Simulation summary

* Ta₂CSe (010) surface (Imm2, No. 44), 9.7 Å thick film: r2SCAN (remark: doubtful: it includes the strain energy of another functional's geometry) surface energy γ 2.17 J m⁻²
* AlTaO₄ (aluminium tantalate) (Pbcn, No. 60), (010) surface plane, 17.1 Å thick film: PBEsol computed minimum direct band gap 3.223 eV
* Fe₃Al₂Si₃ (P1̄, No. 2), Bi_Si (11-fold site), 1 in every 12 substituted: PBEsol (remark: doubtful) ΔE_sub 4.23 eV
* Sc₃InGa₂N₆ (Cm, No. 8), Sc_Ga[0] (site 1 of 2), 24-atom supercell, referenced to the pure elements: r2SCAN defect formation enthalpy ΔH_f -4.03 eV
* Pt₂SSe₂Te (Cm, No. 8), Te_Pt[0] (next to 1 S, 3 Se and 2 Te), 36-atom supercell, referenced to the pure elements: PBEsol (remark: doubtful) defect formation enthalpy ΔH_f 1.78 eV
* Au₂O₃ (digold trioxide) (Fdd2, No. 43), (010) surface plane, 9.6 Å thick film: PBE E_vac − E_VBM 6.32 eV
* W₂Mo₂SSe₇ (Cm, No. 8): GFN1-xTB (tight binding) computed largest energy gap near the Fermi level 1.174 eV, computed occupied-unoccupied gap 1.174 eV
* K₂PtH₄ (100) surface (I4/mmm, No. 139), 14.2 Å thick film: PBEsol computed energy gap 2.43 eV
* ordered Ga₀.₅Al₀.₅P (R3m, No. 160), Al_P[0] (next to 1 Al and 3 Ga), 28 atoms per supercell: r2SCAN net magnetic moment of the simulation cell (spin only) 1.999 μ_B, largest on-site spin moment 0.185 μ_B
* Si₇Ge₆Sn (Cm, No. 8), V_Si[0] (site 7 of 7), 42-atom supercell, referenced to the pure elements: PET-OMat-S (machine-learned potential) defect formation enthalpy ΔH_f 2.60 eV
* Au (Fm-3m), neutral Au vacancy, 27-atom cell, from the pure elements: PBE (remark: doubtful) defect formation enthalpy ΔH_f 0.28 eV; vs experiment: Au (Fm-3m): vacancy formation energy 0.95 eV (monovacancy)
* Au₂CdHfSn₂ (112̄0) surface (R3m, No. 160), 9.2 Å thick film: PBE avg. NN distance r_NN 2.801 angstrom, slab thickness between the outermost nuclei 7.505 angstrom, smallest interatomic separation 2.698 angstrom
* ordered Sn₀.₇₅Si₀.₂₅O₂ (Cmmm, No. 65), Cl_O (next to 1 Si and 2 Sn), 1 in every 16 substituted: SevenNet-l3i5 (machine-learned potential) ΔE_sub 3.15 eV
* Fe₃Ni₂ (001) surface (Immm, No. 71), 13.1 Å thick film: PBEsol work function Φ 4.56 eV
* Al₃P₂As (Imm2, No. 44): PET-OMAD-S (machine-learned potential) volume per atom 21.2 Å³ per atom
* ZrMo₂N₃ (Cmc2₁, No. 36): BLYP (remark: doubtful: it includes the strain energy of another functional's geometry) heat of formation -0.87 eV/atom
* Cd₂MgZnTe₄ (I4̄, No. 82): PBE volumetric mass density 5.037 g/cc, avg. NN distance r_NN 2.748 angstrom, unit-cell parameter a 6.480 angstrom, c 12.95 angstrom, average distance between Zn and its 4 nearest neighbours 2.689 angstrom, average distance between Mg and its 4 nearest neighbours 2.810 angstrom
* PtPdSi (010) surface (C2/m, No. 12), 5.9 Å thick film: PBEsol avg. NN distance r_NN 2.404 angstrom, slab thickness between the outermost nuclei 3.917 angstrom, smallest interatomic separation 2.395 angstrom
* β1-Cu₃Al (110) surface, 6.2 Å thick film: r2SCAN average DOS within approximately ±0.2 eV of the Fermi level 0.309 states/eV per atom
* columbite titania (001) surface, 9.8 Å thick film: PBEsol EA 4.48 eV; vs experiment: TiO2 (phase not stated): electron affinity 4.1 eV
* Li₃AlGa₂S₃Se₃ (010) surface (Cm, No. 8), 11.0 Å thick film: HSE06@PBE computed minimum direct band gap 3.252 eV
* full-Heusler TiFe₂Sn (110) surface, 10.5 Å thick film: r2SCAN (remark: doubtful) surface energy γ 2.39 J m⁻²
* In₂NAs (R3m, No. 160): PBEsol average DOS within approximately ±0.2 eV of the Fermi level 0.186 states/eV per atom
* zinc blende gallium antimonide (110) surface, 13.0 Å thick film: r2SCAN+D3(BJ) E_vac − E_VBM 4.70 eV; vs experiment: ionisation energy 4.76 eV (single crystal, (110) face, photoelectric threshold)